Al3Ca2As3 (P4mm); r²SCAN; density of states within about 0.4 eV of the Fermi level: 0.249 states/eV per atom
NbWS2Se2 (P3m1), neutral lithium interstitial, 24-atom supercell; LDA (remark: doubtful); density of states within about 0.4 eV of the Fermi level: 0.303 states/eV per atom
PtPdSTe (Pmm2); GGA-PBEsol (remark: doubtful); density of states within about 0.4 eV of the Fermi level: 0.222 states/eV per atom
zirconium(III) nitride (Immm), hafnium dopant on a zirconium site, biaxial ε∥ = +3% on (110), 6.25% Hf; GGA-PBEsol; density of states within about 0.4 eV of the Fermi level: 0.317 states/eV per atom
IrTi2ZrHf4Si8 (Pm), sodium dopant on a hafnium site (site 3 of 4), 12.5% Na doping; r2SCAN+SOC; density of states within about 0.4 eV of the Fermi level: 0.382 states/eV per atom
NbSiC2 (P6_3mc), nitrogen dopant on a carbon site (next to 3 Nb and 1 Si), 1 out of 16; r2SCAN+D3(BJ)-ATM; density of states within about 0.4 eV of the Fermi level: 0.358 states/eV per atom
VAgOSe (Pmm2); r²SCAN; density of states within about 0.4 eV of the Fermi level: 0.372 states/eV per atom; spin polarisation near the Fermi level: 90.96 %; largest spin moment on one atom: 1.954 μB
Ti4Si3Ge (P2/m), neutral Ge-on-Si antisite (site 3 of 3), 32-atom cell; GGA-PBE; density of states within about 0.4 eV of the Fermi level: 0.579 states/eV per atom
Ti2WHfO8 (Pm); LDA; density of states within about 0.4 eV of the Fermi level: 0.140 states/eV per atom
Fe4Pt5Ni7 (Cmm2), Ir substituting for Pt (site 4 of 4), 10% Ir; GGA-PBEsol; density of states within about 0.4 eV of the Fermi level: 0.951 states/eV per atom; spin polarisation near the Fermi level: -41.40 %; net spin moment of the cell: 37.98 μB; largest spin moment on one atom: 3.032 μB
MnFe2Co (P4mm), Ti substituting for Mn, 25% Ti; GGA-PBE; density of states within about 0.4 eV of the Fermi level: 0.796 states/eV per atom; spin polarisation near the Fermi level: 25.41 %; net spin moment of the cell: 28.82 μB; largest spin moment on one atom: 2.572 μB
Nb2Ti3CN4 (Cm), tantalum dopant on a niobium site (next to 2 C and 4 N), 25% Ta doping; AM05; density of states within about 0.4 eV of the Fermi level: 0.400 states/eV per atom
iron monoselenide, isolated sheet; GGA-PBEsol (remark: doubtful); density of states within about 0.4 eV of the Fermi level: 0.754 states/eV per atom
MoRe2O9 (Cmmm), neutral missing oxygen atom (site 3 of 4), 24-atom supercell; GGA-PBE (remark: doubtful); density of states within about 0.4 eV of the Fermi level: 0.374 states/eV per atom
Hf3Sn3O2 (P-62m); GGA-PBEsol; density of states within about 0.4 eV of the Fermi level: 0.553 states/eV per atom
Al3CuPt (P3m1); GGA-PBE; density of states within about 0.4 eV of the Fermi level: 0.214 states/eV per atom
W8Ti2ZrHf (P3m1), neutral antisite tungsten on the titanium sublattice (next to 3 Ti, 12 W and 1 Zr), 36-atom supercell; GGA-PBE; density of states within about 0.4 eV of the Fermi level: 0.592 states/eV per atom
PtPdSi2 (Pmn21); GGA-PBEsol; density of states within about 0.4 eV of the Fermi level: 0.278 states/eV per atom
SnSiGe2 (P-4m2); LDA; density of states within about 0.4 eV of the Fermi level: 0.069 states/eV per atom
TiZrHfCN2 (Amm2); PW91 (remark: doubtful: the k-mesh, or the interpolation on it, may be too coarse); density of states within about 0.4 eV of the Fermi level: 0.303 states/eV per atom
Sn2S3Te (P3m1); r2SCAN+rVV10; density of states within about 0.4 eV of the Fermi level: 0.220 states/eV per atom
Ni5CoFe2 (Pmmm), chromium dopant on an iron site, 1 out of 8; r²SCAN; density of states within about 0.4 eV of the Fermi level: 0.536 states/eV per atom; spin polarisation near the Fermi level: -26.77 %; net spin moment of the cell: 44.04 μB; largest spin moment on one atom: 3.118 μB
dititanium carbide (Fd-3m), neutral oxygen interstitial, 24-atom supercell; revTPSS; density of states within about 0.4 eV of the Fermi level: 0.502 states/eV per atom
η2-CuAl (C2/m), iron dopant on an aluminum site (next to 5 Al and 6 Cu), 1 out of 15; r²SCAN; density of states within about 0.4 eV of the Fermi level: 0.237 states/eV per atom; spin polarisation near the Fermi level: -12.27 %; net spin moment of the cell: 2.954 μB; largest spin moment on one atom: 2.863 μB